Computed values

Formula & Case & Functional & Remark & Segregation energy from a substitutional site in bulk Ru (negative if bound) [eV] \\
\hline
tungsten at the Σ7 (213̄0)[0001] symmetric tilt grain boundary in hcp ruthenium & substitutional at a Ru site 2.7 Å from the GB plane, one solute per 0.61 nm² & r²SCAN & this method missed its lab check & -0.23 \\
Mn at the Ru(0001)/TiN(111) coincidence interface with Ti-terminated TiN & on the most loosely packed Ru site, 1.01 nm²/solute, 16:13 matched surface cells, rotated 13.9°, TiN strained by 0.3%/0.3% & r²SCAN & not checked against measurements; an idealized interface, with no sites tried inside the TiN & -0.03 \\